Calculated properties

RuIr3 (#139), point defect Co_Ir (site 2 of 2), 1 in 24
functional: r2SCAN meta-GGA
density of states within about 0.4 eV of the Fermi level: 0.860 states/eV per atom
spin polarisation near the Fermi level: -1.90 %
net spin moment of the cell: 2.332 μB
largest spin moment on one atom: 1.923 μB

NbCr2Pd9 (#123)
functional: r2SCAN meta-GGA
density of states within about 0.4 eV of the Fermi level: 0.797 states/eV per atom
spin polarisation near the Fermi level: 45.78 %
largest spin moment on one atom: 3.488 μB

Sc6Rh5Ge (#71), neutral point defect V_Rh (site 3 of 3), 24-atom cell
functional: HSEsol
density of states within about 0.4 eV of the Fermi level: 0.396 states/eV per atom

CrPt2Pd (#123), neutral point defect Pt_Cr, 32-atom cell
functional: AM05
density of states within about 0.4 eV of the Fermi level: 1.208 states/eV per atom
spin polarisation near the Fermi level: 46.12 %
net spin moment of the cell: 16.14 μB
largest spin moment on one atom: 2.611 μB

Co2FeAl (Fm-3m), Zn substituting for Co, 1 in 16
functional: HSE06 hybrid DFT
density of states within about 0.4 eV of the Fermi level: 0.211 states/eV per atom
spin polarisation near the Fermi level: 26.79 %
largest spin moment on one atom: 3.238 μB

HfV3In2C2 (#156)
functional: HSE06 hybrid DFT
density of states within about 0.4 eV of the Fermi level: 0.429 states/eV per atom

Ag6TeO8 (#148), neutral point defect V_O (next to 1 O), 30-atom cell
functional: DFT (PBEsol)
density of states within about 0.4 eV of the Fermi level: 0.439 states/eV per atom

Sc4SnSe3 (#65)
functional: r2SCAN+SOC
density of states within about 0.4 eV of the Fermi level: 0.455 states/eV per atom

Pt5S2Se3Te5 (#156), point defect Bi_Te (site 4 of 5), 1 in 15
functional: HISS
density of states within about 0.4 eV of the Fermi level: 0.171 states/eV per atom

Zr6PdBi2 (#157)
functional: r2SCAN+SOC
density of states within about 0.4 eV of the Fermi level: 0.696 states/eV per atom

La4Ag3Sn (#139), point defect In_Sn, 1 in 4
functional: r2SCAN meta-GGA
density of states within about 0.4 eV of the Fermi level: 0.980 states/eV per atom

Ba3Sr3SnPb2Ge3 (#5)
functional: HSE06 hybrid DFT
density of states within about 0.4 eV of the Fermi level: 0.310 states/eV per atom

Sc8C2O (#12)
functional: DFT (PBEsol)
density of states within about 0.4 eV of the Fermi level: 1.044 states/eV per atom

Ba2LaPd4Sn3 (#115), neutral point defect V_Pd (site 3 of 3), 30-atom cell
functional: r2SCAN meta-GGA
density of states within about 0.4 eV of the Fermi level: 0.610 states/eV per atom

ordered Hf0.25Zr0.75P (#221), neutral point defect C_i, 32-atom cell
functional: r2SCAN+SOC
density of states within about 0.4 eV of the Fermi level: 0.413 states/eV per atom

Sc3NiAu2 (#164), point defect Pt_Au (site 3 of 3), 8.33% Pt
functional: r2SCAN+SOC
density of states within about 0.4 eV of the Fermi level: 0.658 states/eV per atom